| Compound | Symmetry | System | Method | Remark | Substitution energy [eV] |
|---|---|---|---|---|---|
| Ga6Nb10C | P-31m | Sn substitutional on Ga (Sn(Ga)), 1 in 12 | r2SCAN meta-GGA | - | 0.64 |
| ilmenite-type zinc metatitanate | R-3 | Ag substitutional on Zn (Ag(Zn)), 1 in 8 | PET-OMat-S (machine-learned potential) | - | 3.32 |
| NiAs-type ScTe | P63/mmc | Bi substituting for Sc, 1 in 18 | r2SCAN meta-GGA | - | 3.88 |
| Mg2SiO4 (magnesium orthosilicate) | Cmc2_1 | Zr substitutional on Mg (Zr(Mg)) (4-fold site), 1 in 12 | HSE06 hybrid DFT | doubtful: it includes the strain energy of another functional's geometry | 3.48 |
| Zr2HfPb3O9 | P3m1 | Bi substitutional on Pb (Bi(Pb)) (site 3 of 3), 1 in 9 | HSE06 hybrid DFT | doubtful: it includes the strain energy of another functional's geometry | 2.50 |
| ZnAu5Pd2 | Pbam | Pt substitutional on Au (Pt(Au)) (site 3 of 3), 1 in 20 | HSE06 hybrid DFT | - | 0.15 |
| Hf5Si4 | P41212 | Sn substituting for Si (site 1 of 2), 1 in 16 | HSE06 hybrid DFT | doubtful: it includes the strain energy of another functional's geometry | 1.66 |
| 3R-CuLaO2 | - | Eu substitutional on La (Eu(La)), 1 in 8 | DFT (PBEsol) | - | 1.21 |
| ScNbO4 (scandium niobate) | Pnc2 | Ge substitutional on Nb (Ge(Nb)), 1 in 8 | PET-OMat-S+D3(BJ) (machine-learned potential) | - | 4.43 |
| InGa5Sb6 | P-4m2 | Al substituting for Ga (site 3 of 3), 1 in 10 | DFT (PBEsol) | - | 0.02 |
| Sc2InAlN4 | Cmmm | Cd substituting for Sc, 1 in 8 | r2SCAN meta-GGA | - | 6.73 |
| 1T-hafnium diselenide | - | Mo substitutional on Hf (Mo(Hf)), 1 in 9 | rVV10 | - | 3.27 |
| beta-MgMoO4 | C2/m | Au substituting for Mg (site 2 of 2), 1 in 4 | BLYP | doubtful: it includes the strain energy of another functional's geometry | 7.84 |
| InZn3Ca2 | Cm | Ag substitutional on In (Ag(In)), 1 in 4 | PET-MAD-S 1.6 (machine-learned potential) | - | 0.44 |
| In7NP3As3 | Imm2 | Ga substitutional on In (Ga(In)) (site 7 of 7), 1 in 14 | DFT (PBEsol) | - | -0.30 |
| Heusler AlRu2Nb | - | W substitutional on Nb (W(Nb)), 1 in 8 | MACE-MPA-0 (machine-learned potential) | - | 0.97 |
| rock-salt zirconium carbide | Fm-3m | Cd substitutional on Zr (Cd(Zr)), 1 in 16 | SevenNet-l3i5 (machine-learned potential) | - | 5.64 |
| Pd3S | Cmcm | Bi substituting for Pd (9-fold site), 1 in 24 | WC | doubtful: it includes the strain energy of another functional's geometry | 0.84 |
| K2AuP | Cmcm | Bi substituting for P, 1 in 8 | HSE06 hybrid DFT | doubtful: it includes the strain energy of another functional's geometry | 0.36 |
| ZrSi2 (zirconium disilicide) | C2/c | In substitutional on Zr (In(Zr)), 1 in 10 | HSE06 hybrid DFT | doubtful: it includes the strain energy of another functional's geometry | 5.40 |
| Ba6Pt2PdAu | R3 | Cu substituting for Pt (site 1 of 2), 1 in 6 | HSE06 hybrid DFT | - | 1.85 |
| Co2CrW | P4/mmm | Hf substitutional on W (Hf(W)), 1 in 8 | rev-vdW-DF2 | doubtful: it includes the strain energy of another functional's geometry | -0.16 |
| ordered PtSSe0.5Te0.5 | Cm | Cr substitutional on Pt (Cr(Pt)) (next to 1 S, 2 Se and 3 Te), 1 in 12 | r2SCAN+rVV10 | - | -0.38 |
| chalcopyrite copper aluminum disulfide | - | P substitutional on Al (P(Al)), 1 in 8 | r2SCAN meta-GGA | - | 4.50 |
| ZrCo3B2 | R-3m | Nb substituting for Zr (site 1 of 2), 1 in 6 | PET-MAD-S 1.6 (machine-learned potential) | - | 0.67 |
| Li2O | P42/mnm | N substituting for O, 1 in 8 | WC | doubtful: it includes the strain energy of another functional's geometry | 5.30 |
| double perovskite Sr2AlTaO6 | Fm-3m | Pd substituting for Al, 1 in 4 | HSE06 hybrid DFT | doubtful: it includes the strain energy of another functional's geometry | 8.56 |
| V3Ba2O9 | P2_1 | Ta substitutional on vanadium (Ta(V)) (site 2 of 3), 1 in 6 | r2SCAN+D3(BJ)-ATM | - | -0.57 |
| Ge5Si2C9 | P1 | Sn substitutional on Ge (Sn(Ge)) (site 2 of 5), 1 in 15 | DFT (PBEsol) | - | 1.22 |
| Ni4IrCa2Sb3 | C222 | As substitutional on Sb (As(Sb)) (4-fold site), 1 in 9 | DFT (PBEsol) | - | -0.13 |
| In4P3Sb | P1 | Pb substituting for In (site 1 of 8), 1 in 16 | r2SCAN+rVV10 | doubtful: it includes the strain energy of another functional's geometry | 1.37 |
| 3C-SiC | F-43m | Pt substituting for Si, 1 in 16 | r2SCAN+rVV10 | doubtful: it includes the strain energy of another functional's geometry | 5.39 |